Calculations on a sheet of MnBi2Te4 (+1.6% biaxial strain in its plane) with DFT-PBEsol yield a nearest-neighbor distance averaged over all atoms of 2.967 Å, a distance between the outermost atomic planes of 10.58 Å, a shortest Te nearest-neighbour distance of 2.893 Å and a maximum distance from Te to its first-shell neighbors of 3.023 Å.